First-principles data

* β-gallium(III) oxide (C2/m, #12), tellurium-on-oxygen substitution (Te_O), on the O site with 3 Ga neighbours at a mean 1.91 Å, net spin 1 μB at charge +3 and 0 μB at charge +2: r2SCAN (remark: one charge is never the lowest (negative U); the host also self-traps holes; such energies were too low in their lab check) vertical photoionization energy (hole release from charge +3) 1.80 eV
* 4H-silicon carbide, niobium-on-silicon substitution (Nb_Si), on the quasi-cubic site of Si, net spin 1 μB at charge 0 and 2 μB at charge -1: HSE06 (remark: such energies were too low in their lab check) vertical photoionization energy (electron release from charge -1) 0.69 eV, vertical emission energy if radiative (hole capture at charge -1) 2.45 eV
* HfZrO4 (Pc), Pt on Hf's site, net spin 1 μB at charge -5 and 0 μB at charge -6: r2SCAN (remark: it has rearranged away from the named sites; one charge is never the lowest (negative U); an unsure charge correction; such energies were too low in their lab check) vertical photoionization energy (electron release from charge -6) 2.06 eV
* monoclinic hafnia (P2_1/c, #14), nickel-on-hafnium substitution (Ni_Hf), net spin 2 μB at charge +2 and 1 μB at charge +1: HSE06 (remark: the same atoms are lower as another defect; the host also self-traps holes; such energies were too low in their lab check) vertical photoionization energy (hole release from charge +2) 1.32 eV
* β-silicon nitride, phosphorus–hydrogen complex (P_Si–H_i), net spin 0 μB at charge 0 and 1 μB at charge -1: HISS (remark: it has rearranged away from the named sites; one charge is never the lowest (negative U); such values missed their lab check) vertical photoionization energy (electron release from charge -1) 3.85 eV, vertical emission energy if radiative (hole capture at charge -1) 2.77 eV
* IGZO (InGaZnO4) (P2/m, #10), antimony-on-gallium substitution (Sb_Ga), with its cations ordered, net spin 1 μB at charge +1 and 0 μB at charge 0: HISS (remark: one charge is never the lowest (negative U); such values missed their lab check) vertical photoionization energy (electron release from charge 0) 2.44 eV, vertical emission energy if radiative (hole capture at charge 0) 1.60 eV
* α-quartz SiO2 (P3221), Re on Si's site, net spin 4 μB at charge -1 and 3 μB at charge -2, in a metastable form at charge -1: r2SCAN (remark: a lower electronic state was found; such energies were too low in their lab check) vertical photoionization energy (electron release from charge -2) 4.19 eV, vertical emission energy if radiative (hole capture at charge -2) 2.41 eV
* wurtzite gallium(III) nitride, rhodium interstitial (Rh_i), net spin 2 μB at charge +1 and 1 μB at charge 0: HSE06 (remark: such energies were too low in their lab check) vertical photoionization energy (electron release from charge 0) 2.08 eV, vertical emission energy if radiative (hole capture at charge 0) 1.13 eV
* m-zirconium dioxide, sulfur-on-oxygen substitution (S_O), on the O site with 3 Zr neighbours at a mean 2.09 Å, net spin 1 μB at charge +5 and 0 μB at charge +4, in a metastable form at charge +4: HISS (remark: it has rearranged away from the named sites; one charge is never the lowest (negative U); an unsure charge correction; the host also self-traps holes; such values missed their lab check) vertical photoionization energy (hole release from charge +5) 2.30 eV
* diamond cubic silicon, nitrogen interstitial (N_i), net spin 1 μB at charge 0 and 0 μB at charge -1, in a metastable form at charge -1: r2SCAN (remark: one charge would lose its carrier to a band; such energies were too low in their lab check) vertical photoionization energy (electron release from charge -1) 0.15 eV, vertical emission energy if radiative (hole capture at charge -1) 0.63 eV
* bixbyite In2O3 (Ia-3), Sc on In's site, on the In site with 6 O neighbours at a mean 2.19 Å, net spin 1 μB at charge +1 and 0 μB at charge 0: HSE06 (remark: the host also self-traps holes; such energies were too low in their lab check) vertical photoionization energy (hole release from charge +1) 1.31 eV
* sinoite (disilicon dinitride oxide), silicon vacancy (V_Si), net spin 0 μB at charge -2 and 1 μB at charge -3, in a metastable form at charge -2: HISS (remark: a lower electronic state was found; such values missed their lab check) vertical photoionization energy (electron release from charge -3) 5.93 eV, vertical emission energy if radiative (hole capture at charge -3) 1.50 eV
* hexagonal lanthana, oxygen vacancy (V_O), on the O site with 4 La neighbours at a mean 2.39 Å, net spin 1 μB at charge -1 and 2 μB at charge -2, in a metastable form at charge -1: HISS (remark: one charge is never the lowest (negative U); the spin is unsure; such values missed their lab check) vertical photoionization energy (electron release from charge -2) 1.26 eV
* B4 zinc(II) oxide, oxygen vacancy (V_O), net spin 0 μB at charge +2 and 1 μB at charge +1: HISS (remark: one charge is never the lowest (negative U); such values missed their lab check) vertical photoionization energy (electron release from charge +1) 2.23 eV, vertical emission energy if radiative (hole capture at charge +1) 1.23 eV
* zinc-blende SiGe, vacancy–fluorine complex (V_Ge–F_i), an ordered alloy, net spin 2 μB at charge -1 and 1 μB at charge -2: DD-r²SCAN (remark: the spin is unsure; such values missed their lab check) vertical photoionization energy (electron release from charge -2) 0.24 eV, vertical emission energy if radiative (hole capture at charge -2) 0.86 eV
* rutile titania, silver-on-titanium substitution (Ag_Ti), net spin 0 μB at charge +1 and 1 μB at charge 0: r2SCAN (remark: the same atoms are lower as another defect; depends on the cell's size; the host also self-traps holes; such energies were too low in their lab check) vertical photoionization energy (hole release from charge +1) 0.97 eV